First-principles data

DFT (r2SCAN) run on near-interface Al_Si in SiO2/4H-SiC (polar faces), 1.4 Å from the SiO2/4H-SiC(000-1) interface (C face, interface 2), on the SiC side, site bonded to 4 C (remark: one site in one model; one charge is only metastable; includes a wider rearrangement of the stack; the same calculation in HSE06 missed its lab check) finished: (+1/0) charge transition level above the VBM of 4H-SiC = -1.30 eV